Task: estimate the AMSET without the carriers' screening of phonons (r2SCAN's bands fitted to HSE06's, with spin-orbit coupling) result for MgHgTe2 (I-42d) (temperature: 600, bands: hse06, carriers: electrons, doping: 19).
Answer: Seebeck coefficient calculated with AMSET at 600 K and an electron concentration of 10¹⁹ cm⁻³ -146 uV/K, peak n-type thermoelectric power factor S²σ at 600 K from AMSET 2.9 μW/(cm K²), n-type PF_max at 600 K (AMSET, best axis) 3.0 μW/(cm K²), AMSET n-type PF_best/PF_worst at 600 K and the optimal doping for the best axis 1.1 and ZT at optimal n-type doping (T = 600 K, assumed κL) 0.15

Q: What does AMSET, without screening, in r2SCAN with spin-orbit coupling give for ZnAlSbTe (R3m) (temperature: 600, carriers: electrons, doping: 19)?
A: The Seebeck coefficient calculated with AMSET at 600 K and an electron concentration of 10¹⁹ cm⁻³ is -380 uV/K.

Task: estimate the AMSET without the carriers' screening of phonons (r2SCAN's bands fitted to HSE06's, with spin-orbit coupling) result for Mg₂CdS₃ (Cmc2₁) (temperature: 600, bands: hse06, carriers: electrons, doping: 19).
Answer: Seebeck coefficient calculated with AMSET at 600 K and an electron concentration of 10¹⁹ cm⁻³ -217 uV/K, peak n-type thermoelectric power factor S²σ at 600 K from AMSET 2.8 μW/(cm K²), n-type PF_max at 600 K (AMSET, best axis) 2.9 μW/(cm K²), AMSET n-type PF_best/PF_worst at 600 K and the optimal doping for the best axis 1.1 and ZT at optimal n-type doping (T = 600 K, assumed κL) 0.14

Q: What does AMSET without the carriers' screening of phonons (r2SCAN's bands fitted to HSE06's, with spin-orbit coupling) give for YCuTe₂ (P3m1) (temperature: 600, bands: hse06, carriers: electrons, doping: 19)?
A: The Seebeck coefficient calculated with AMSET at 600 K and an electron concentration of 10¹⁹ cm⁻³ is -479 uV/K, the peak n-type thermoelectric power factor S²σ at 600 K from AMSET is 45.0 μW/(cm K²), the n-type PF_max at 600 K (AMSET, best axis) is 66.9 μW/(cm K²), the AMSET n-type PF_best/PF_worst at 600 K and the optimal doping for the best axis is 30.2 and the ZT at optimal n-type doping (T = 600 K, assumed κL) is 1.19.

Task: estimate the AMSET without the carriers' screening of phonons (r2SCAN's bands fitted to HSE06's, with spin-orbit coupling) result for rucklidgeite (PbBi₂Te₄) (R3̄m).
Answer: Seebeck coefficient calculated with AMSET at 600 K and an electron concentration of 10¹⁹ cm⁻³ -145 uV/K, intrinsic electron–polar-phonon scattering rate at 600 K 70.9 per ps, relative contribution of polar optical phonons to electron scattering in the pure crystal at 600 K 92 % and electron conductivity σn at 600 K (10¹⁹ electrons/cm³, AMSET) 233 S/cm

Q: What does AMSET without the carriers' screening of phonons (r2SCAN's bands fitted to HSE06's, with spin-orbit coupling) give for chalcopyrite AgAlTe₂?
A: The Seebeck coefficient calculated with AMSET at 600 K and an electron concentration of 10¹⁹ cm⁻³ is -157 uV/K, the intrinsic electron–polar-phonon scattering rate at 600 K is 41.4 per ps, the relative contribution of polar optical phonons to electron scattering in the pure crystal at 600 K is 91 % and the electron conductivity σn at 600 K (10¹⁹ electrons/cm³, AMSET) is 234 S/cm.

Task: estimate the AMSET without the carriers' screening of phonons (r2SCAN's bands fitted to HSE06's, with spin-orbit coupling) result for CsBiMo₂O₈ (P2/c) (temperature: 600, bands: hse06, carriers: electrons, doping: 19).
Answer: Seebeck coefficient calculated with AMSET at 600 K and an electron concentration of 10¹⁹ cm⁻³ -517 uV/K, peak n-type thermoelectric power factor S²σ at 600 K from AMSET 1.1 μW/(cm K²), n-type PF_max at 600 K (AMSET, best axis) 2.3 μW/(cm K²), AMSET n-type PF_best/PF_worst at 600 K and the optimal doping for the best axis 78.3 and ZT at optimal n-type doping (T = 600 K, assumed κL) 0.06

Task: estimate the AMSET without the carriers' screening of phonons (r2SCAN's bands fitted to HSE06's, with spin-orbit coupling) result for Mg₂HgS₃ (Cmc2₁) (temperature: 600, bands: hse06, carriers: electrons, doping: 19).
Answer: Seebeck coefficient calculated with AMSET at 600 K and an electron concentration of 10¹⁹ cm⁻³ -225 uV/K, peak n-type thermoelectric power factor S²σ at 600 K from AMSET 2.4 μW/(cm K²), n-type PF_max at 600 K (AMSET, best axis) 2.6 μW/(cm K²), AMSET n-type PF_best/PF_worst at 600 K and the optimal doping for the best axis 1.1 and ZT at optimal n-type doping (T = 600 K, assumed κL) 0.13

Q: What does AMSET without the carriers' screening of phonons (r2SCAN's bands fitted to HSE06's, with spin-orbit coupling) give for CdZn4Te5 (I-4) (temperature: 600, bands: hse06, carriers: electrons, doping: 19)?
A: The Seebeck coefficient calculated with AMSET at 600 K and an electron concentration of 10¹⁹ cm⁻³ is -136 uV/K, the peak n-type thermoelectric power factor S²σ at 600 K from AMSET is 5.2 μW/(cm K²), the n-type PF_max at 600 K (AMSET, best axis) is 5.2 μW/(cm K²), the AMSET n-type PF_best/PF_worst at 600 K and the optimal doping for the best axis is 1.0 and the ZT at optimal n-type doping (T = 600 K, assumed κL) is 0.26.

Q: What does AMSET without the carriers' screening of phonons (r2SCAN's bands fitted to HSE06's, with spin-orbit coupling) give for Ag2In2Te3S (C2) (temperature: 600, bands: hse06, carriers: electrons, doping: 19)?
A: The Seebeck coefficient calculated with AMSET at 600 K and an electron concentration of 10¹⁹ cm⁻³ is -136 uV/K, the n-type PF_max at 600 K (AMSET, best axis) is 6.3 μW/(cm K²) and the AMSET n-type PF_best/PF_worst at 600 K and the optimal doping for the best axis is 1.2.

Q: What does AMSET without the carriers' screening of phonons (r2SCAN's bands fitted to HSE06's, with spin-orbit coupling) give for ordered Cs₁.₅Na₀.₅S (P2₁/m) (temperature: 600, bands: hse06, carriers: electrons, doping: 19)?
A: The Seebeck coefficient calculated with AMSET at 600 K and an electron concentration of 10¹⁹ cm⁻³ is -261 uV/K, the peak n-type thermoelectric power factor S²σ at 600 K from AMSET is 1.8 μW/(cm K²), the n-type PF_max at 600 K (AMSET, best axis) is 2.3 μW/(cm K²), the AMSET n-type PF_best/PF_worst at 600 K and the optimal doping for the best axis is 1.8 and the ZT at optimal n-type doping (T = 600 K, assumed κL) is 0.10.

Q: What does AMSET without the carriers' screening of phonons (r2SCAN's bands fitted to HSE06's, with spin-orbit coupling) give for Mg3In2Se6 (R-3m) (temperature: 600, bands: hse06, carriers: electrons, doping: 19)?
A: The Seebeck coefficient calculated with AMSET at 600 K and an electron concentration of 10¹⁹ cm⁻³ is -170 uV/K, the peak n-type thermoelectric power factor S²σ at 600 K from AMSET is 2.2 μW/(cm K²), the n-type PF_max at 600 K (AMSET, best axis) is 3.0 μW/(cm K²), the AMSET n-type PF_best/PF_worst at 600 K and the optimal doping for the best axis is 6.5 and the ZT at optimal n-type doping (T = 600 K, assumed κL) is 0.12.

Task: estimate the AMSET without the carriers' screening of phonons (r2SCAN's bands fitted to HSE06's, with spin-orbit coupling) result for Sc2Se2S (Fddd) (temperature: 600, bands: hse06, carriers: electrons, doping: 19).
Answer: Seebeck coefficient calculated with AMSET at 600 K and an electron concentration of 10¹⁹ cm⁻³ -379 uV/K, peak n-type thermoelectric power factor S²σ at 600 K from AMSET 11.6 μW/(cm K²), n-type PF_max at 600 K (AMSET, best axis) 14.1 μW/(cm K²), AMSET n-type PF_best/PF_worst at 600 K and the optimal doping for the best axis 1.6 and ZT at optimal n-type doping (T = 600 K, assumed κL) 0.47

Q: What does AMSET without the carriers' screening of phonons (r2SCAN's bands fitted to HSE06's, with spin-orbit coupling) give for Ga₂SiS (I4̄2d)?
A: The Seebeck coefficient calculated with AMSET at 600 K and an electron concentration of 10¹⁹ cm⁻³ is -420 uV/K, the intrinsic electron–polar-phonon scattering rate at 600 K is 48.4 per ps and the relative contribution of polar optical phonons to electron scattering in the pure crystal at 600 K is 83 %.

Task: estimate the AMSET without the carriers' screening of phonons (r2SCAN's bands fitted to HSE06's, with spin-orbit coupling) result for As₂Se₃ (Pnma).
Answer: Seebeck coefficient calculated with AMSET at 600 K and an electron concentration of 10¹⁹ cm⁻³ -366 uV/K and intrinsic electron–polar-phonon scattering rate at 600 K 149.1 per ps

Q: What does AMSET without the carriers' screening of phonons (r2SCAN's bands fitted to HSE06's, with spin-orbit coupling) give for BiIrTe (P2₁3)?
A: The Seebeck coefficient calculated with AMSET at 600 K and an electron concentration of 10¹⁹ cm⁻³ is -491 uV/K, the intrinsic electron–polar-phonon scattering rate at 600 K is 31.3 per ps, the relative contribution of polar optical phonons to electron scattering in the pure crystal at 600 K is 87 % and the electron conductivity σn at 600 K (10¹⁹ electrons/cm³, AMSET) is 86 S/cm.